Zr-Be compound ZrBe$_{2}$ [#194]
functional: DFT (r2SCAN)
density: 4.43 g/cm³
cohesive energy: 4.62 eV/atom
states at Fermi level: 0.254 per eV per atom
experiment: ZrBe2 (P6/mmm): density 4.429 g/cm³ (X-ray density)

CsRh(SeO$_{4}$)$_{2}$ [#147]
functional: hybrid DFT (HSE06)
calculated band gap: 3.88 eV